r2SCAN+U predicts that Hf₃V₄O₁₆ [P1̄] has a calculated density of 4.98 g/cc and a formation energy with respect to competing phases of 65 meV atom⁻¹.
r2SCANh gives SrBe(CN₂)₂ [I4/mcm] a calculated band-gap energy of 3.8 eV.
r2SCAN meta-GGA gives a LiNbIr₈(100) slab [Cm] a surface formation energy of 2.5 J m⁻².
HSE06 hybrid DFT predicts that Nb12WO33 [C2] has an enthalpy of formation of -2.7 eV/atom.
r2SCAN meta-GGA predicts that SmHfZr₄GeNbO₁₆ [P2] (remark: 4f moments left out) has a net magnetic moment μ of 0.0 μB/atom.
Boltzmann equation in r2SCAN+U predicts that Ba₂SrY₂Cu₂PtO₁₀ [C2/m] has a proportion of κ_lat due to intermode phonon tunnelling at room temperature (Boltzmann transport, r²SCAN+U) of 10.29 % and a r2SCAN+U BTE mode-averaged phonon linewidth normalized by frequency at room temperature of 2.02 %.
r2SCAN+rVV10 predicts that a BiOF₂(110) slab [P1̄] has a surface formation energy of 0.5 J m⁻².
r2SCAN+rVV10 predicts that CuAu-ordered InAlAs₂ (temperature: 300) has a r2SCAN-BTE phonon thermal conductivity at room temperature, maximised over all directions of 26.98 W m-1 K-1, a κL (avg., isotopically pure, 300 K, r2SCAN-BTE) of 24.74 W m-1 K-1, a four-phonon scattering fraction for heat-carrying modes at room temperature from the Boltzmann transport equation with r2SCAN of 13.9 %, a thermal-conductivity-weighted median phonon mean free path at room temperature from r2SCAN BTE calculations of 200.8 nm, a κL along a at room temperature (BTE, r2SCAN) of 26.98 W m-1 K-1 and a lattice thermal cond. κ_latt ∥ b (T = 300 K, r2SCAN, Boltzmann eq.) of 26.98 W m-1 K-1.
Boltzmann equation in r2SCAN gives YMo(BO3)2 [R-3] (temperature: 300) (remark: without scattering by spins) a directionally averaged lattice thermal conductivity κL at room temperature from the r2SCAN phonon BTE of 11.75 W m-1 K-1, a lattice thermal conductivity along the least conductive direction at room temperature (BTE, r2SCAN) of 10.68 W m-1 K-1 and a max/min LTC anisotropy at room temperature (DFT-r2SCAN + BTE) of 1.15.
r2SCAN meta-GGA predicts that HfTiCoCu [F4̄3m] has a r2SCAN full-QHA average linear CTE at room temperature of 8.3 ppm/K, an absolute ratio of negative- to positive-Grüneisen mode contributions to thermal expansion at room temperature, calculated with r²SCAN of 0.00 % and a r2SCAN-estimated thermal pressure coefficient αK_T at high temperature of 3.52 MPa/K.
G0W0@r2SCAN (with r2SCAN's spin-orbit coupling added) predicts that B₂AsP [I4̄2d] has a calculated direct QP gap (G₀W₀+SOC) of 2.21 eV and a calculated ΔEg (direct minus fundamental, SOC-corrected G0W0) of 0.20 eV.
r2SCAN meta-GGA predicts that TiMo₃N₄ [P6̄m2] has a calculated density of 8.20 g/cc, an E_coh per atom of 5.94 eV/atom and a total DOS at the Fermi energy of 0.33 per eV per atom.
r2SCAN meta-GGA gives a Pb₆TeO₁₂(011̄2) slab [R3] a surface formation energy of 0.5 J m⁻².
r2SCAN meta-GGA predicts that a Zn₂AuGaSe₄(102) slab [I4̄2m] has a surface formation energy of 0.3 J m⁻².
r2SCAN+rVV10 gives a Ni₃GeTe₂(0001) slab [P6₃/mmc] (no spin) a work function of 4.4 eV.
r2SCAN meta-GGA gives BaPbFeNbO₆ [Pmn2₁] a volume of 13 A^3/atom.
r2SCAN+U gives Ir2WO6 [P42/mnm] a net magnetic moment μ of 0.0 μB/atom.
r2SCAN's bands fitted to HSE06's (with spin-orbit coupling) gives Ag₆Sn₉GeP₁₂ [I4̄] (temperature: 900, bands: hse06, carriers: electrons, doping: 19) an electronic band gap used (HSE06 hybrid functional, spin-orbit effects included) of 0.80 eV.
r2SCAN meta-GGA predicts that Li₂Ca₆Sc₄O₁₁ [P3̄m1] has a spectral width of the transparent region above the lowest plasmon frequency of 0.00 eV, a photon-energy span of the hyperbolic band of 0.09 eV, a CIELAB chroma of 34, a CIELAB L* of 34, a CIELAB red–green component of 29 and a b* of 17.
r2SCAN+rVV10 predicts that Ta₉IrSb₂ [P3̄c1] has a net magnetic moment μ of 0.0 μB/atom.
In the lab, Ga0.5In0.5As (alloy, F-43m) shows a band gap of 0.72 eV (polycrystal, 300 K, direct, n = 5e16 to 2.5e18 cm-3, photoconductivity). HSE06 hybrid DFT gives InGaAs2 [Pna21] a calculated band-gap energy of 0.9 eV.
HSE06 hybrid DFT gives CaAg₂GeTe₄ [I4̄2m] a volume of 34 A^3/atom.
r2SCAN+rVV10 predicts that MgSn₄Te₅ [I4/m] has a volume of 31 A^3/atom.
HSE06 with spin-orbit coupling where it matters, averaged at 300 K, over all directions predicts that cesium germanium trichloride (CsGeCl₃) [I4̄3m] (carriers: holes) has an average hole effective mass (HSE06) of 0.22 m_0.